First-principles data

| formula | space group | case | theory | remark | result | expt. |
|---|---|---|---|---|---|---|
| HfMnP | P4/nmm, #129 | - | PBE | - | volume 14.5 Å³ per atom | - |
| SnGeTe2 | Pmn2_1, #31 | at 1 GPa | rev-vdW-DF2 | - | longest distance from Ge to its first shell of neighbours 2.828 Å; change in volume -3.525 % | - |
| TaMo | Pm-3m, #221 | +1.8% shear strain between [001] and [110] | PBEsol | - | mean distance to the nearest neighbour 2.745 Å; shortest distance from Mo to its first shell of neighbours 2.745 Å; longest distance from Mo to its first shell of neighbours 2.792 Å | - |
| Ru9Pt | P-6m2, #187 | -1% biaxial strain in the (10-10) plane | r2SCAN | doubtful | energy relative to the unstrained cell 5.709 meV/atom | - |
| thallium gallium telluride | - | 2D sheet, +1.5% uniaxial strain in its plane, at right angles to a shortest lattice vector, other dimensions held | PBEsol | doubtful | electron affinity 4.19 eV | - |
| IrSn2 | Fm-3m, #225 | - | PBEsol | - | bulk modulus 129 GPa | - |
| MnPd3B2C2 | P-6m2, #187 | - | SevenNet-l3i5 (machine-learned potential) | - | formation energy 0.33 eV per atom | - |
| TiNb2Mo3Co7 | R3m, #160 | - | MACE-MPA-0 (machine-learned potential) | - | volume 13.1 Å³ per atom | - |
| platinum silicide | P2_13, #198 | - | PBEsol | - | density 12.64 g/cm³; mean distance to the nearest neighbour 2.443 Å; lattice constant a 4.894 Å; mean distance from the Pt site to its 13 nearest neighbours 2.870 Å | PtSi (orthorhombic, Pnma): density = 12.4 g/cm³ (298 K) |
| TiSiC2 | P6_3mc, #186 | on the lattice of NbSiC2 | optB88-vdW | - | computed band gap 1.16 eV | - |
| BiO2 | Fm-3m | - | r²SCAN+rVV10 | - | formation energy -1.07 eV per atom | - |
| CdI2-type tin diselenide | - | -1.2% biaxial strain in the (0001) plane | PBE+D3(BJ) | - | energy relative to the unstrained cell 2.822 meV/atom; mean in-plane stress, positive in tension -1.437 GPa | - |